## tetragonal NbRh₅In₄ (P4/mmm)
HISS results
calculated band-gap energy: 0.00 eV

## FeSb4 (C2221), neutral Fe interstitial, 30-atom cell, Fe-rich
DFT-PBEsol results
formation enthalpy: 1.04 eV

## orthorhombic Pd₅CuGa₆ (Cmmm), (010) surface, d_slab = 13.0 Å
HISS results
remark: doubtful: it includes the strain energy of another functional's geometry
surface energy: 0.95 J m-2

## monoclinic PbSnS₂ (C2/m), (010) surface, d_slab = 8.2 Å
DFT (r2SCAN) results
calculated band-gap energy: 1.57 eV
experiment: bulk PbSnS2 (Pnma): optical gap = 1.05 eV

## tetragonal Cu₃In (I4/mmm), (100) surface, d_slab = 5.7 Å
BEEF-vdW results
remark: doubtful: it includes the strain energy of another functional's geometry
surface energy: 1.03 J m-2

## Sc3Rh2Ag (P4/mmm)
hybrid DFT (HSE06) results
remark: doubtful
density of states within about 0.2 eV of the Fermi energy: 0.444 states/eV per atom

## orthorhombic CaRhBi (Pnma), (100) surface, d_slab = 14.6 Å
hybrid DFT (HSE06) results
workfunction: 4.12 eV

## Ni3In (Pm-3m)
hybrid DFT (HSE06) results
density of states within about 0.4 eV of the Fermi energy: 0.329 states/eV per atom
spin polarisation near the Fermi level: -13.04 %
largest atomic spin magnetic moment: 0.569 Bohr magnetons

## monoclinic V₅Pd (C2/m), (010) surface, d_slab = 9.1 Å
DFT (r2SCAN) results
mean distance to the closest neighbouring atom: 2.468 Å
slab thickness between the outermost nuclei: 7.735 Å
shortest interatomic distance: 2.292 Å

## hexagonal Ca₂Pd₃Ag (P6₃/mmc)
SOGGA11 results
density of states within about 0.4 eV of the Fermi energy: 0.413 states/eV per atom

## cubic VNi₃Se₄ (P-43m), Ta_V defect, substituted fraction x = 1/4
DFT (LDA) results
remark: doubtful: it includes the strain energy of another functional's geometry
substitution energy: 0.29 eV

## orthorhombic PbSbO₂I (Cmcm)
DFT-PBEsol results
formation energy per atom: -1.21 eV/atom

## Pt3NiO8, neutral Pt vacancy in a sheet, 36-atom cell
BEEF-vdW results
largest atomic spin magnetic moment: 0.177 Bohr magnetons

## Zr2CoGa (P21/m), Mo substituting for Zr (16-fold site), 1 in 16
DFT (r2SCAN) results
remark: doubtful: the average over energy may be far from the value at the Fermi level itself, and can even change the other way
density of states within about 0.4 eV of the Fermi energy: 0.758 states/eV per atom

## tetragonal GdAg₂ (I4/mmm), La_Gd defect, substituted fraction x = 1/9
DFT (r2SCAN) results
density of states within about 0.4 eV of the Fermi energy: 0.439 states/eV per atom
spin polarisation near the Fermi level: 4.84 %
total spin moment ms of the cell: 58.6 Bohr magnetons
largest atomic spin magnetic moment: 7.174 Bohr magnetons

## monoclinic RbBeCl₃ (C2/m), neutral Hᵢ defect, 30-atom supercell
DFT (r2SCAN) results
calculated widest DOS gap near the Fermi level EF: 3.442 eV
calculated gap between the highest occupied and lowest unoccupied levels: 3.442 eV

## trigonal ordered GaP₀.₅Sb₀.₅ (P3m1), (11-20) surface, d_slab = 8.1 Å
hybrid DFT (HSE06) results
remark: doubtful: it includes the strain energy of another functional's geometry
surface energy: 0.41 J m-2

## orthorhombic In₂AlAs₃ (Cmc2₁), (110) surface, d_slab = 8.2 Å
DFT-PBEsol results
E_vac − E_VBM: 5.28 eV

## Ca3IrIn3Ge2 (P-62m), (10-10) surface, 12.6 Å film
DFT (r2SCAN) results
workfunction: 3.15 eV

## tetragonal LaMn₂Al₂C (P4/mmm), neutral V_Mn defect, 24 atoms per supercell, pure elements as reference
DFT (LDA) results
remark: doubtful: it includes the strain energy of another functional's geometry
formation enthalpy: 2.44 eV

## orthorhombic Ti₂Co₃Al (Cmmm)
r2SCAN+rVV10 results
remark: doubtful: it includes the strain energy of another functional's geometry
formation energy per atom: -0.51 eV/atom

## triclinic GaPb₅STe₅ (P1), near configuration
DFT-PBEsol results
lattice parameter a: 8.835 Å
length of lattice vector b: 8.917 Å
c-axis length: 11.70 Å
shortest Ga–Ga distance: 4.039 Å

## hexagonal CsCdBr₃ (caesium cadmium bromide) (P6₃/mmc), neutral V_Cd defect, 30-atom supercell
DFT (r2SCAN) results
mean outward displacement of first-shell atoms from the defect site: 0.144 Å
largest displacement magnitude among host-lattice atoms: 0.246 Å

## monoclinic Sr₂Sb₂O₂Te₃ (C2/m)
hybrid DFT (HSE06) results
formation energy per atom: -1.43 eV/atom